Computed values

When Cd$_{2}$Mg$_{2}$RbKCs$_{2}$Sb$_{4}$ [Fmm2] is calculated with PBEsol+D3(BJ), the mixing energy relative to CsRbMgCdSb$_{2}$ and CsKMgCdSb$_{2}$ in the Pmm2 structure is -0.103 meV atom⁻¹.